Computed values

NiAl (Pm-3m), free-standing 0.61 nm thick (110) film, 3 atomic layers, with 8.6 N atoms/nm² adsorbed in an ordered layer on the top face
functional: DFT (r2SCAN)
remark: not checked against measurements; the adsorbed layer is unstable against desorbing as molecules
surface binding energy per adsorbed N atom with respect to ½ N₂ (negative if favourable, not ZPE-corrected): 0.32 eV

GaAs (F-43m), under a constant hydrostatic tension of 2 GPa, in tension along [100], other stresses relaxed, stress and strain counted from the hydrostatic state
functional: RPBE
remark: not checked against measurements
ideal tensile strength (first maximum of the true stress): 13.6 GPa
critical engineering strain εc at peak tensile stress: 32.5 %

monoclinic hafnium dioxide (P2₁/c, No. 14), Mn replacing Hf (MnHf), charge +2, spin 5/2, about C1 symmetry, nucleus: O with 1 Mn at 1.83 Å and 2 Hf at 2.12 to 2.17 Å, 1.83 Å from the atom with the most spin
functional: DD-PBE0 on HSE06 geometries
¹⁷O Fermi contact term: -2.07 MHz
¹⁷O anisotropic HFCC A_aniso (A∥ = A_iso + 2A_aniso): -4.15 MHz
electric quadrupole interaction constant eQV_zz/h of O-17: -4.16 MHz
net unpaired spin inside the atomic Voronoi polyhedron: 0.108 electrons

Ca-substituted Ruddlesden-Popper Sr₃Ti₂O₇ (4 Ca on Sr sites per 2 f.u.), lowest arrangement found, stress-free, space group Cmc21, the ideal Ruddlesden-Popper cell's axes a ≤ b
functional: DFT-PBEsol
remark: not checked against measurements; the cell is polar, so this may be a frozen ferroelectric's response; includes local shifts around the defects
ionic contribution to the polarization based on formal charges: 15.6 μC/cm2